1. the gas-phase dissociative ionization e⁻ + Sn(OH) → Sn⁺ + OH + 2 e⁻: r2SCAN-D4//ωB97X-D3(BJ) (remark: not checked against measurements) thermochemical threshold at 0 K 10.97 eV
2. SiH3Br adsorbed on the Mo (110) facet: rev-vdW-DF2 (remark: this method missed its lab check; some starts fell apart, so it may be short-lived) Ead (negative = bound) -2.55 eV, formation energy w.r.t. SiH4(g) + HBr(g) + H2(g) -3.28 eV
3. a-Al2O3 (7.2 OH/nm²), reaction [C6H5S]* + MoO2Cl2 → Cl* + [C6H5S]MoO2Cl at a full inhibitor layer of benzenethiol (bound by PhSH + OH* → C6H5S* + H2O; 2.7 per nm²), less one molecule per cell,, at a gas pressure of 10 Pa, in a 1.11 nm² simulation cell: transition-state theory on rev-vdW-DF2//r2SCAN+rVV10 (remark: not checked against measurements; from a constrained structure, not a true saddle; one patch of a glass that a learned potential made; the slab has a lower form; the true top may be higher; with estimated vibrations) log10 of net reaction events per site per second at 250 °C, disregarding competing reactions 3.6, log10 of net reaction events per site per second at 400 °C, disregarding competing reactions 2.8, log10 of net reaction events per site per second at 550 °C, disregarding competing reactions 2.3
4. O vacancy with added 2 F near the interface of amorphous SiO2 on amorphous InGaZnO4 (model 2), 2.3 Å into the a-InGaZnO4 from interface 1: HISS (remark: one site in one model; the defect moves or rebonds away from this site; an unsure charge correction; a lower structure may be missing; not checked against measurements) total energy gain from adding 2 free F atoms, with the Fermi level at the top of the valence band of amorphous InGaZnO4 2.23 eV, energy released on binding 2 free F atoms, for EF at mid-gap of amorphous InGaZnO4 5.78 eV, energy required to remove 2 F as free atoms, with EF at the CBM of amorphous InGaZnO4 9.34 eV
5. vanadium on Mo's site in free-standing monolayer 2H-MoS2: DFT-HSE06 (remark: a hybrid suits the metal reservoir poorly; a lower bound, as the guest's own compounds aren't counted; not checked against measurements) neutral dopant formation energy in Mo-rich conditions with bcc V as the dopant reference 0.28 eV, neutral dopant formation energy in S-rich conditions with bcc V as the dopant reference -2.64 eV
6. gas-phase reaction Se(iBu)Cl → SeCl + iBu: a collision-limit estimate on CCSD(T)//PBE0-D3(BJ) (remark: not checked against measurements) log10 of an upper bound on the high-pressure rate constant in s⁻¹ at 200 °C -10.3, log10 of an upper bound on the high-pressure rate constant in s⁻¹ at 300 °C -5.2, log10 of an upper bound on the high-pressure rate constant in s⁻¹ at 400 °C -1.6
7. fluorinated monoclinic ZrO2(-111), with 18.0 F per nm², ligand transfer F* + AlCl(CH3)2 → CH3* + AlFCl(CH3), which hands CH3 to a top Zr atom (originally bonded to 5 F and 3 O), 1.33 nm² cell: rev-vdW-DF2//r2SCAN+rVV10 (remark: r2SCAN+rVV10 missed its lab check on barriers; a higher saddle may lie on the way; a lower path may exist; the barrier may be largely the molecule's release from another site; the starting site has a lower form; the surface is metastable, as it has a lower form) Ea from the adsorbed state 1.28 eV, saddle-point energy relative to the separated reactants 0.09 eV, transition-state energy relative to the adsorbed products 0.93 eV, highest overall barrier between any state and a later state, with the desorption step counted 1.55 eV
8. amorphous In-Ga-Zn oxide (In:Ga:Zn = 1:1:4), Ga atom (with a share of the trapped electrons; neighbours O at 1.84, 1.92 and 1.95 Å; nearest metal Zn at 2.35 Å; 2.82 Å from the defect) at interstitial H (charge -1; as a hydroxyl; nearest metals Zn at 2.3 Å, In at 2.6 Å, Ga at 2.7 Å, In at 2.8 Å and Ga at 2.8 Å): HSE06 ΔSCF on r2SCAN geometries (remark: not checked against measurements; a learned potential made the glass; it may ionize in a larger cell; metals trap two of the electrons, and in HSE06 such forms are almost never as stable as charge +1; without the cell's charged background, about 0.2 eV higher per unit of positive charge) Ga 2p chemical shift in binding energy, referenced to the average of all Ga sites in the defect-free film -0.61 eV
9. t-ZrO2:Ba (P42/nmc) with 3.12% Ba on the cation sublattice and 1.56% charge-compensating V_O on the O sublattice, in-plane lattice fixed to the polar phase's (111) plane at -3% biaxial strain, most stable orientation of this phase, one Zr31BaO63 special quasirandom structure: r2SCAN+rVV10 (remark: not checked against measurements; the tetragonal cell is distorted, and is tetragonal only on average) computed energy gap (counting any defect levels) 4.43 eV
10. amorphous 5:1:6 indium-gallium-zinc oxide, Zn atom (bonded to 5 O; 2.81 Å from the defect) at an O vacancy holding one H (charge -1; as H on metal; the missing O was bonded to 1 In and 3 Zn; nearest metals Zn at 1.6 Å, Zn at 1.8 Å, In at 2.0 Å, Zn at 2.2 Å and Zn at 3.1 Å): DFT-r2SCAN (remark: not checked against measurements; a learned potential made the glass; it may ionize in a larger cell; metals trap two of the electrons, and in HSE06 such forms are almost never as stable as charge +1; without the cell's charged background, about 0.2 eV higher per unit of positive charge; with the core hole its sign may differ) initial-state Zn 1s core-level binding energy shift relative to the Zn average in the defect-free film -0.25 eV, initial-state Zn 1s core-level shift (CLS) from the same atom's binding energy in the pristine structure 0.06 eV
11. a-Ta2O5 (4.7 OH/nm²), reaction O-H* + MoO2Cl2 → O-MoO2Cl* + HCl at a full inhibitor layer of bis(dimethylamino)dimethylsilane (bound by SiMe2(NMe2)2 + H* → SiC4H12N* + C2H7N; 3.1 per nm²), at a gas pressure of 10 Pa, in a 1.27 nm² simulation cell: transition-state theory on r2SCAN+rVV10 (remark: not checked against measurements; an unconfirmed saddle; one patch of a glass that a learned potential made; the separated products may be too high; the slab has a lower form; with estimated vibrations) log10 of net reaction events per site per second at 250 °C, disregarding competing reactions -5.3, log10 of net reaction events per site per second at 400 °C, disregarding competing reactions -4.4, log10 of net reaction events per site per second at 550 °C, disregarding competing reactions -3.7
12. an isolated pair of neutral Ni and Ba atoms, lowest electronic state found, spin-unrestricted: scalar-relativistic PBE0 (remark: unlike r2SCAN's) net number of unpaired electrons at 0.6 Å 2
13. clean C54 TiSi2(001) surface, surface Ti atom (bonded to 8 Si, and to C of the adsorbate; level with the adsorbate-free surface's top heavy atom; one of 2 alike) beside intact adsorbed C2H4, at a coverage of 0.64/nm²: RPBE ΔSCF on r2SCAN+rVV10 geometries (remark: its lab check passed, but had no case like this; the thin slab distorts; the surface is metastable, as it has a lower form) Ti 2p3/2 core-level shift with respect to the substrate line 0.36 eV
14. interstitial Cl in a stack of monoclinic ZrO2(010) between TiN(001) electrodes with 5.5 more O per nm², 2.3 Å from the electrode's outer plane at interface 1, 9.2×10¹³ per cm²: DFT-PBEsol (remark: one site in one model) Bader electron transfer from the defect to the electrode -0.50, chlorine Bader charge -0.61 e
15. hydrogenated amorphous silicon carbide (SiC:H) with 42% H (modelled as Si40C44H60), reaction Si-Si + NH3 → Si-NH2 + H-Si of one molecule with one Si-Si bond, at one 2.39 Å bond picked for a low product, with the attacked Si bonded to 1 H, 2 C and 1 Si, and the leaving Si to 2 C and 2 Si at angles of 95°, 115° and 130° to the bond: transition-state theory on r2SCAN+rVV10 (remark: not checked against measurements; the glass is a bond-switching model; other bonds change too; no tunnelling or back reaction) log₁₀ A (pre-exponential factor A in s⁻¹, with zero-point correction, 25 °C) 15.2, log₁₀ k (k in s⁻¹, from the reactant complex, 400 °C) -11.3, log10 of the reaction rate per bond in s⁻¹ at 400 °C, in equilibrium with the gas at 1 bar -19.1, log₁₀ A (pre-exponential factor A in s⁻¹, with zero-point correction, 400 °C) 13.7, log₁₀ k (k in s⁻¹, from the reactant complex, 900 °C) -1.1, log10 of the reaction rate per bond in s⁻¹ at 900 °C, in equilibrium with the gas at 1 bar -8.7
16. Br⁺ fragment ion production via e⁻ + MoCl2Br → MoCl2 + Br⁺ + 2e⁻ in the gas phase: CCSD(T)//ωB97X-D3(BJ) (remark: not checked against measurements) thermochemical threshold at 0 K 14.99 eV
17. the reaction AlHCl2* → AlCl2* + H* on Ni(111): optB88-vdW//rev-vdW-DF2 (remark: this method puts whole depositions too far uphill) surface reaction energy ΔE, each adsorbate in its own cell -0.78 eV
18. GaAl7N8 (Cm), Hf on Ga's site, an ordered alloy, in the growth that favours it most, with chemical potentials relative to the elements of -2.63 eV for Hf and 0 eV for Ga: r2SCAN with HSE06 band edges + a polaron self-interaction correction (remark: not checked against measurements) formation energy E_f of the defect with charge 0 for a Fermi level at the top of the valence band 3.12 eV
19. reaction Rh(CH3C(O)CHC(CH2)O)(acac)2* → Rh(acac)2* + CH3C(O)CHC(CH2)O* on Rh(211), acac: acetylacetonate: rev-vdW-DF2 (remark: this method puts whole depositions too far uphill) surface reaction energy ΔE, each adsorbate in its own cell -0.77 eV
20. sinoite (Si2ON2), C_N center, μi = μi(pure element) for every species: rev-vdW-DF2 with HSE06 band edges (remark: not checked against measurements) defect formation energy E^f for a mid-gap Fermi level 3.08 eV, ground-state defect charge for EF − EV = Eg/2 -1 e
21. Cu2O (Pn-3m), Cl on O's site next to interstitial H, in its lowest form at each charge: DD-r2SCAN (remark: the supercell may bias an open shell's anisotropy; not checked against measurements) lowest principal value of the force dipole tensor at defect charge q = -1, Fermi level at the top of the valence band (positive when it dilates the crystal) -5.6 eV, elastic dipole P_mid (intermediate eigenvalue, positive for outward expansion of the crystal), charge -1, EF = VBM -2.2 eV, highest elastic dipole principal value for the defect with charge -1, Fermi level at the top of the valence band (expansion positive) 2.5 eV
22. amorphous 5:1:3 indium-gallium-zinc oxide, O atom (neighbours Zn at 2.00 Å (which has 4 O), In at 2.17 Å (6 O), In at 2.17 Å (5 O), In at 2.20 Å (5 O); 2.75 Å from the defect) at an O vacancy (charge +2; the missing O was bonded to 3 In and 1 Zn; nearest metals In at 2.3 Å, In at 2.3 Å, Zn at 2.6 Å, In at 2.6 Å and In at 3.7 Å): LAK ΔSCF on r2SCAN geometries (remark: not checked against measurements; a learned potential made the glass; without the cell's charged background, about 0.2 eV higher per unit of positive charge) O 1s chemical shift in binding energy, referenced to the average of all O sites in the defect-free film 0.07 eV
23. WO2(a) → WO(a) + O(a) on the W(110) facet: optB88-vdW//rev-vdW-DF2 (remark: this method puts whole depositions too far uphill) surface reaction energy ΔE, each adsorbate in its own cell 0.25 eV
24. neutral Zn atom interacting with a neutral Zr atom in vacuum, energetically lowest electronic state obtained: scalar-relativistic r2SCAN energy spacing of the two most stable electronic configurations identified at an interatomic distance of 2.2 Å 0.57 eV, energy spacing of the two most stable electronic configurations identified at an interatomic distance of 2.4 Å 0.36 eV, energy spacing of the two most stable electronic configurations identified at an interatomic distance of 2.6 Å 0.23 eV
25. an adlayer of Al(CH3) on Al/Ni-terminated NiAl(110), 0.94 nm² cell: RPBE//rev-vdW-DF2 (remark: not checked against measurements) mean formation energy per adsorbate at 7.5 per nm², against Al(s), CH4(g) and H2(g) 0.15 eV, mean formation energy per adsorbate at 8.5 per nm², against Al(s), CH4(g) and H2(g) 0.27 eV, mean formation energy per adsorbate at 9.6 per nm², against Al(s), CH4(g) and H2(g) 0.56 eV
26. amorphous hydrogenated silicon nitride (SiN:H) with 20 atomic percent hydrogen (simulation cell Si44N62H26), reaction Si-N + H2 → Si-H + H-N of one molecule with one Si-N bond, breaking one 1.75 Å bond, chosen for its low saddle-point energy, between an attacked Si with 4 N ligands and a leaving N linking 3 Si at 116° and 133° to the bond: transition-state theory on r2SCAN+rVV10 (remark: not checked against measurements; the glass is a bond-switching model; other bonds change too; may be several orders of magnitude too high; the attacked bond doesn't fully break; no tunnelling or back reaction) log₁₀ k (k in s⁻¹, from the reactant complex, 25 °C) -7.5, log10 of the reaction rate per bond in s⁻¹ at 25 °C, in equilibrium with the gas at 1 bar -15.2
27. solid Nb(NMe2)4Cl, molecular solid, space group: P21/c, formula units per primitive cell: 4, packing: hypothetical, from the Ta analog: rev-vdW-DF2 average Nb–Cl bond length 2.532 Å, average Nb–N bond length 1.999 Å, smallest intermolecular Cl–H separation 2.65 Å, shortest intermolecular d(H···H) 2.16 Å, smallest intermolecular C–H separation 2.89 Å
28. h-BN (P6_3/mmc), Ir_B center: r2SCAN+rVV10 (remark: this charge state isn't settled) minimum Ir–N interatomic distance in charge state -2 2.03 Å, Ir off-site displacement, q = -2 1.04 Å
29. D019 Rh3Mo: RPBE (remark: not checked against measurements) areal ballistic conductance for transport normal to the (0001) plane 0.828 ×10¹⁵ S/m², areal ballistic conductance for transport normal to the (10-10) plane 0.735 ×10¹⁵ S/m², areal ballistic conductance for transport normal to the (11-20) plane 0.740 ×10¹⁵ S/m², areal ballistic conductance for transport normal to the (10-11) plane 0.858 ×10¹⁵ S/m², ballistic conductance per area, mean over all planes 0.813 ×10¹⁵ S/m²
30. a-HfO2 (6.7 OH/nm²), reaction MoO2Cl2 → MoO2Cl* + Cl* at a full inhibitor layer of butanethiol (bound by BuSH + OH* → C4H9S* + H2O; 3.3 per nm²), less one molecule per cell,, at a gas pressure of 10 Pa, in a 1.19 nm² simulation cell: transition-state theory on rev-vdW-DF2//r2SCAN+rVV10 (remark: not checked against measurements; from a constrained structure, not a true saddle; one patch of a glass that a learned potential made; with estimated vibrations) log10 of the first-order rate constant for reaction of the adsorbed species, in s⁻¹, at 400 °C 11.7
31. neutral O atom interacting with a neutral Au atom in vacuum, lowest state found, a positive value means Au is the positive end of the dipole: scalar-relativistic r2SCAN dipole moment with the atoms 1.1 Å apart -1.13 D, dipole moment with the atoms 1.2 Å apart -0.22 D, dipole moment with the atoms 1.3 Å apart 0.62 D, dipole moment with the atoms 1.4 Å apart 1.35 D, dipole moment with the atoms 1.5 Å apart 1.93 D, dipole moment with the atoms 1.6 Å apart 2.37 D
32. 4H-SiC (P6_3mc), (Si_C–V_C) defect complex, 4H polytype, charge 0, on the C site with 4 Si at 1.89 Å and the C site with 4 Si at 1.88 to 1.90 Å, atom: C with 4 Si at 1.90 to 1.97 Å, 2.9 Å from the defect: HSE06 ΔSCF on r2SCAN geometries (remark: such values missed their lab check) C 1s core-level shift relative to the same site in the perfect crystal 0.30 eV, C 1s XPS chemical shift vs. the mean of all carbon sites in the defect-free crystal 0.33 eV